r2SCAN molecular dynamics run on rearranged amorphous Si3N4 with NH2 and NH groups, one impact of a neutral 50 eV Ar atom, normally incident, aimed 1.12 Å from N at depth 4.2 Å and 0.41 Å from Si at depth 5.2 Å, substrate temperature 0 K, depths relative to the highest substrate atom, negative above it (remark: one trajectory, not a mean; a learned potential made the glass) finished: gain in potential energy (at 380.1 fs) = 7.98 eV, gain in potential energy (at 420.6 fs) = 7.23 eV
ωB97M-V/SMD//B3LYP-D4 run on the second transition state in the aqueous cleavage of the Si-O bond of Si(OH)F2-OSiH3 (a cluster model of SiO2) by H2F3⁻, 3 further explicit waters, etchant at 1 mol/L, associative path; at this point: H transfer finished: Si-O Wiberg bond order (bond to the leaving group) = 0.67, intrinsic atomic orbital charge on the central Si = 2.01 e, intrinsic atomic orbital charge on the leaving O = -1.02 e
DFT (r2SCAN) run on HfB2 [P6/mmm], Ru interstitial (remark: not checked against measurements; may not be converged with the cell's size; it pushes an atom of B off its site) finished: solution energy (against bulk Ru) = 9.58 eV
DFT (r2SCAN) run on one oxygen atom introduced into the amorphous Ti37Al27C36 structure, in one cell, at the most stable site, with nearby atoms Al 1.78, Al 1.79, Ti 1.99 Å away (remark: a learned potential made the glass) finished: vibrational frequency of O in the fixed host (lowest of three modes) = 172 cm⁻¹, vibrational frequency of O in the fixed host (middle of three modes) = 569 cm⁻¹, vibrational frequency of O in the fixed host (highest of three modes) = 616 cm⁻¹